Computed values

Q: What does HSE06 ΔSCF give for an Al atom (bonded to 3 N at 1.86 Å; 2.1 Å from the defect's centre; 0.9 Å into the Al0.25Ga0.75N from the interface at the N face (000-1) of GaN) at an N vacancy (charge +1; 1.6 Å into the Al0.25Ga0.75N from the interface at the N face (000-1) of GaN) in a stack of coherently strained Al0.25Ga0.75N on GaN(0001) (remark: atoms' shifts narrowly missed their lab check; one small model of the interface; the alloy is an ordered stand-in; the frozen core made Al's shifts 12% off in test molecules)?
A: The core-level Al 2p binding-energy shift (relative to the same atom without the defect) is 0.83 eV.

Q: What does r²SCAN give for an O atom (bonded to 3 In and 1 Ga; 3.12 Å from the defect) at an O vacancy with one H 2.5 Å away (charge -1; as H on metal; the missing O was bonded to 3 In and 1 Zn; the metals nearest to the vacant site are In at 1.6 Å, In at 1.8 Å, Zn at 2.7 Å, In at 2.7 Å and In at 3.3 Å) in amorphous In-Ga-Zn-O (In:Ga:Zn = 5:1:3) (remark: not checked against measurements; a learned potential made the glass; metals trap two of the electrons, and in HSE06 such forms are almost never as stable as charge +1; without the cell's charged background, about 0.2 eV higher per unit of positive charge; with the core hole its sign may differ)?
A: The initial-state O 1s binding-energy shift (relative to its element's mean in the defect-free film) is -0.14 eV and the initial-state O 1s binding-energy shift (relative to the same atom without the defect) is -0.11 eV.

Task: estimate the HSE06-D3(BJ)//r²SCAN+rVV10 result for the etch step (*Ge)SiCl3 + Cl(g) → *Ge• + SiCl4(g) (Cl• breaking the last Si-Ge back bond, from the Si side; once the site has reacted with 2 Cl2) on Si0.5Ge0.5(100)-(2×1), with one Cl on each dimer atom (at a site where one Si atom starts bonded to Cl at 2.07, Cl at 2.07, Cl at 2.09, Cl at 2.68, Ge at 2.55 Å, 1.22 nm² cell) (remark: this method missed its lab check on barriers; includes the strain of a crowded layer; one random arrangement of the alloy; semilocal DFT tends to lower or remove radicals' barriers; without the halogen atom's spin-orbit coupling).
Answer: transition-state energy (relative to the separated reactants) 0.24 eV

Task: estimate the r²SCAN+rVV10//rev-vdW-DF2 result for RuO4 on NH-precovered Ru(10-15) (8.9 NH/nm²) (surface cell area 1.35 nm²) (remark: the same calculation in rev-vdW-DF2 missed its lab check on clean surfaces; the layer rearranges into a higher form than its reference, and a lower one may exist).
Answer: adsorption energy (negative if bound) -5.18 eV

Q: What does r²SCAN+rVV10 give for the etch step (*Ge)2(*GeF)GeF + MeOH(g) → (*Ge)2(*GeF)Ge(OCH3) + HF(g) (MeOH replacing F) on dimerized Ge(100)-(2×1) with one terminal Ge-F bond per dimer atom (1.28 nm² surface cell)?
A: The length of the new Ge-O bond in the product is 1.77 Å.

Task: estimate the GGA-PBEsol result for the band of the O-H stretch of OH bonded to Hf (the 3rd highest in wavenumber of 3 such; one mode per cell) at the reacting site before the step Hf-O-H* + AlMe3 → Hf-O-AlMe2* + CH4 (earlier: HfCl4 binds at O-H and loses Cl as HCl, then H2O replaces the grafted group's Cl with OH, releasing HCl (three times)) on hydroxylated (101) face of α-cristobalite SiO2 with 4.9 OH nm⁻² present as single silanols (cell area 1.6 nm²).
Answer: mean length of the stretching bonds 0.973 Å

Task: estimate the RPBE at r²SCAN's lattice result for Mg on Zr's site in monoclinic ZrO2 [P21/c] (charge 0, C1 symmetry, local vibrational mode: the only one, mainly a stretch of O-O) (remark: its lab check passed, but had no case like this).
Answer: harmonic wavenumber 829 cm-1

Q: What does optB86b-vdW give for a bilayer of PtSSe (Se-Pt-S from the bottom) on GaS in AbbA CbA stacking (sites lettered from the bottom, anions in capitals, strained to a common lattice) (remark: not checked against measurements; sensitive to the choice of valence shells)?
A: The energy relative to AbbA BaC stacking is 0.63 meV per unit cell and the interlayer spacing between the facing atomic planes is 3.098 Å.

Task: estimate the rev-vdW-DF2 result for CH3 on Mo(321) with 6.3 preadsorbed I atoms per nm² (surface cell area 1.11 nm²).
Answer: net Bader charge on the adsorbate -0.45 e, work function change on adsorption 0.11 eV and highest harmonic wavenumber of the adsorbate 3017 cm-1

Task: estimate the optB88-vdW//rev-vdW-DF2 result for Ir(hfac)(CO)2 adsorbed on Ir(111) precovered with 5.0 O per nm² (1.61 nm² cell, hfac: hexafluoroacetylacetonate) (remark: the same calculation in rev-vdW-DF2 missed its lab check on clean surfaces).
Answer: adsorption energy (negative if bound) -2.49 eV and change in adsorption energy from the clean surface (positive if weaker) 0.35 eV

Task: estimate the DD-RSH-CAM result for arsenic replacing tungsten in WO3 [P2_1/c, No. 14] (remark: this method missed its lab check on levels).
Answer: zero phonon line (electron capture at charge 0) 1.94 eV, relaxation energy (electron capture at charge 0) 1.88 eV, mean phonon energy (electron capture at charge 0) 58 meV, lower bound on the Huang Rhys factor (electron capture at charge 0) 32.4 and classical barrier to nonradiative capture (electron capture at charge 0) 0.00 eV

Q: What does binary-encounter-Bethe (BEB) theory on G0W0 levels//ωB97X-D3(BJ) give for gaseous Zn(OiPr) (name: isopropoxozinc) (remark: not checked against measurements)?
A: The electron-impact ionization rate coefficient (Maxwellian electrons, kT = 2 eV) is 4.4e-16 m³/s, the electron-impact ionization rate coefficient (Maxwellian electrons, kT = 3 eV) is 3.1e-15 m³/s, the electron-impact ionization rate coefficient (Maxwellian electrons, kT = 5 eV) is 1.9e-14 m³/s and the electron-impact ionization rate coefficient (Maxwellian electrons, kT = 10 eV) is 9.3e-14 m³/s.

Q: What does r²SCAN give for Re segregant at the Σ3 (111)[1-10] STGB in bcc W (solute on the W site 2.9 Å away from the interface plane, boundary area of 0.70 nm² per solute atom) (remark: this method missed its lab check)?
A: The segregation energy from a substitutional site in bulk W (negative if bound) is -0.16 eV.

Q: What does r²SCAN+rVV10 give for Mg/Si co-substituted AlN in the layered hexagonal phase, kept flat, with cation-site fractions of 16.7% and 16.7%, respectively (on a wurtzite-phase (0001) template at +1% epitaxial strain, single quasirandom Al32Mg8Si8N48 supercell)?
A: The effective coordination number of Al is 3.7, the mean bond length of Al is 1.850 Å, the effective coordination number of Mg is 4.3, the mean bond length of Mg is 1.986 Å, the effective coordination number of Si is 3.5 and the mean bond length of Si is 1.737 Å.

Q: What does HSE06-D3(BJ)//r²SCAN+rVV10 give for the reaction O-AlBr2* + H2O → O-AlBr(OH)* + HBr (co-reactant's ligand exchange; following O-H* + AlBr3 → O-AlBr2* + HBr; the grafted Al is bonded to one O and two OH of the surface) on hydroxylated α-Al2O3(0001) with 15.3 bridging OH/nm² (1.37 nm² surface cell) (remark: r2SCAN+rVV10 missed its lab check on barriers; a lower path may exist; the saddle may be that of another motion)?
A: The activation barrier (from the adsorbed state) is 0.66 eV, the transition-state energy (relative to the separated reactants) is -0.09 eV and the reverse barrier (from the adsorbed state) is 0.33 eV.

Task: estimate the DLPNO-CCSD(T)/CBS//B3LYP-D4 plus ωB97M-V/SMD solvation result for the aqueous cleavage of the Al-O bond of Al(OH)2(H2O)-OSi(OH)3 (a cluster model of a silicate of Al) by HF with H3O⁺ (3 further explicit waters, etchant at 1 mol/L, its parts already together, a path on which the metal first binds the new group) (remark: this method missed its lab check; the metal has fewer neighbors than in many solids, so may react far more easily than its film; the metal may hold too few waters; ωB97M-V's barriers on metals are below measured ones; forms with a further bridge, which can be much lower, were left out).
Answer: Gibbs energy barrier at 25 °C (largest rise from the reactants or any minimum reached first) 69.6 kJ/mol and log10 of the Eyring rate per bond in s⁻¹ (25 °C, 1 mol/L of preassociated etchant) 0.6

Q: What does r²SCAN on HSE06 geometries give for zirconium replacing gallium in zinc blende GaAs (charge state 0, S = 1/2, approximate D_2 symmetry) (remark: another electronic state than HSE06's)?
A: The net spin on all the As atoms is 0.15 electrons, the net spin on all the Ga atoms is 0.15 electrons and the net spin on all the Zr atoms is 0.70 electrons.

Task: estimate the r²SCAN+rVV10 result for the ligand transfer F* + SnCl4 → Cl* + SnFCl3, which hands Cl to a top In atom (originally bonded to 6 F) on InF3(01-12) (1.17 nm² cell) (remark: this method missed its lab check on barriers; a higher saddle may lie on the way; a lower path may exist; the barrier may be largely the molecule's release from another site; the saddle may be that of another motion).
Answer: activation barrier (from the adsorbed state) 1.19 eV, transition-state energy (relative to the separated reactants) -0.46 eV and reverse barrier (from an intermediate) 0.56 eV

Task: estimate the HSE06 ΔSCF on r²SCAN+rVV10 geometries result for a surface Si atom (bonded to 3 Si, and to O of the adsorbate; 3.0 Å below the adsorbate-free surface's top heavy atom; one of 2 alike) beside reacted RuO4 (split into ClO2Ru (with Cl from the slab, on Si) and 2 × O (on Si)) on Cl-terminated Si(111) (one Cl per top-layer Si atom) (θ = 0.87 nm⁻²) (remark: its lab check passed, but had no case like this; other products may be lower).
Answer: core-level Si 2p3/2 binding energy (from the vacuum level of the adsorbate-free surface, calibrated to one measured line) 105.71 eV and core-level Si 2p3/2 binding-energy shift (relative to the substrate's own line) 0.48 eV

Q: What does LAK on r²SCAN geometries give for a Zn atom (bonded to 4 O at 1.94 to 2.03 Å) (the lower in coupling of 2 such) in amorphous Ga-Zn oxide (Ga:Zn = 1:2) (defect-free, quenched sample 5) (remark: such values missed their lab check; a learned potential made the glass)?
A: The quadrupole coupling C_Q of ⁶⁷Zn is 18.3 MHz.

Task: estimate the r²SCAN with semicore states result for a Ga atom (bonded to 4 O at 1.85 to 1.94 Å) in a-InGaO (In:Ga = 1:5) (defect-free, melt-quenched sample 7) (remark: such values missed their lab check; a learned potential made the glass).
Answer: quadrupole coupling C_Q of ⁷¹Ga -17.7 MHz

Q: What does optB88-vdW//rev-vdW-DF2 give for Al(N(CH3)2)(iPr-amd) adsorbed on Al/Cu-terminated θ-CuAl2(101) (iPr-amd: N,N'-diisopropylacetamidinate) (remark: the same calculation in rev-vdW-DF2 missed its lab check)?
A: The formation energy (against Al(s), CH4(g), NH3(g) and H2(g)) is 4.92 eV.

Task: estimate the HSE result for Si on Hf's site next to Si on Hf's site in HfO2 [Pca21] (charge -1, spin 1/2, about C1 symmetry, nucleus: Hf with 7 O at 2.05 to 2.68 Å, 3.24 Å from the atom with the most spin) (remark: this charge is never the stable one; the electron may be partly the host's own; the isotropic part lacks core polarization).
Answer: isotropic ¹⁷⁷Hf hyperfine coupling a 12.3 MHz and axial ¹⁷⁷Hf hyperfine coupling b (A∥ = a + 2b) 0.81 MHz

Task: estimate the r²SCAN+rVV10 result for the band of the bend of CH bonded to two C (mixed with the C-C stretch of CH bonded to two C; the 4th highest in wavenumber of 9 such; one mode per cell) at the reacting site after the step N-H* + SiPh(OMe)3 → N-SiPh(OMe)2* + MeOH on (0001) face of beta-Si3N4 carrying 6.0 NH2 sites and 6.0 NH sites per nm² (cell area 1.5 nm²) (remark: such values missed their lab check in r2SCAN+rVV10; the product may have lower forms).
Answer: harmonic wavenumber 1095 cm-1

Q: What does r²SCAN+rVV10//rev-vdW-DF2 give for Si3H8* → SiH3SiH2SiH2* + H* on the Si-terminated Mo3Si(110) surface with 3.7 N(CH3)2/nm² preadsorbed (surface cell area 1.35 nm²) (remark: not checked against measurements; the layer rearranges into a higher form than its reference, and a lower one may exist; an adsorbate has partly split; the search may have missed a lower arrangement of the layer)?
A: The reaction energy (each species adsorbed separately) is -0.36 eV.

Task: estimate the r²SCAN+rVV10//rev-vdW-DF2 result for the reaction SiF4* → SiF3* + F* on Ru/Si-terminated CsCl-type RuSi(110) precovered with 12.3 F per nm² (0.97 nm² cell) (remark: the same calculation in rev-vdW-DF2 missed its lab check on clean surfaces' barriers; the layer has a lower arrangement that the search missed; the surface itself rearranges; counts from the reactant's rearranged layer; may include a further rebuilding of the surface; it binds differently on the clean surface).
Answer: energy of the transition state less that on the clean surface, both relative to the gas 0.87 eV

Q: What does RPBE//rev-vdW-DF2 give for adsorbed CH2CNCH on Co/Si-terminated CoSi2(110) (remark: the same calculation in rev-vdW-DF2 missed its lab check)?
A: The formation energy (against CH4(g), NH3(g) and H2(g)) is 5.18 eV.

Task: estimate the optB86b-vdW on r²SCAN geometries result for dissolved Hf in Au [Fm-3m] (remark: the same calculation in r2SCAN missed its lab check on differences between solutes).
Answer: equilibrium activation energy of diffusion by vacancies, from its most stable site 2.02 eV

Task: estimate the TASK on r²SCAN geometries result for GaSb (space group F-43m) doped with 2.7×10²⁰ cm⁻³ Be occupying 1.56% of the Ga sublattice (periodically arranged neutral impurities, cell dimensions from r2SCAN+rVV10 for the undoped crystal, no spin-orbit interaction) (remark: not checked against measurements).
Answer: Fermi level below the valence band edge (undoped host with as many holes in rigid bands) 0.175 eV and density of states at the Fermi level (undoped host with as many holes in rigid bands) 2.5e+21 per eV per cm³

Task: estimate the r²SCAN + T-matrix and Boltzmann transport result for copper replacing silicon in 4H-SiC (polytype 4H, h site of the Si sublattice, defect charge -2, spin moment 1 μ_B, 1×10²⁰ defects per cm³, excluding scattering by free carriers) (remark: this method missed its lab check on dopants that give free carriers; leaves out scattering by the defect's spin or reorientation; rough, as its electronic state depends on the k-points; sensitive to a small gap between the defect's levels).
Answer: mean phonon-defect scattering rate from the mass change alone (2 THz) 0.13 ns⁻¹, mean phonon-defect scattering rate from the mass change alone (3 THz) 0.76 ns⁻¹, mean phonon-defect scattering rate from the mass change alone (4 THz) 3.2 ns⁻¹, mean phonon-defect scattering rate from the mass change alone (6 THz) 48 ns⁻¹, mean phonon-defect scattering rate from the mass change alone (8 THz) 130 ns⁻¹ and mean phonon-defect scattering rate from the mass change alone (12 THz) 52 ns⁻¹

Task: estimate the PBEsol at r²SCAN's lattice result for a vacancy on the gallium sublattice paired with phosphorus replacing nitrogen in wurtzite GaN [P6_3mc, No. 186] (charge -3, Cs symmetry, local vibrational mode: the 3rd highest of 3, in a phonon gap) (remark: its lab check passed, but had no case like this).
Answer: harmonic wavenumber 382 cm-1

Task: estimate the PBE0-D3(BJ)/SMD//B3LYP-D4 result for the Si-N cleavage reaction in silicon nitride wet etching by aqueous HF2⁻ (model cluster Si(NH2)2F-NHSiH3) (plus 6 explicit H2O, etchant conc. 1 M, proceeding associatively) (remark: this method missed its lab check; probably overstates the barrier, as another protonated group would leave first; another path, with a much lower barrier, may be taken instead; ωB97M-V's Si-N barriers are far below those from measured etch rates).
Answer: Gibbs energy barrier at 25 °C (largest rise from the reactants or any minimum reached first, even off the path) 60.3 kJ/mol and log10 of the Eyring rate per bond in s⁻¹ (25 °C, 1 mol/L of etchant) 2.2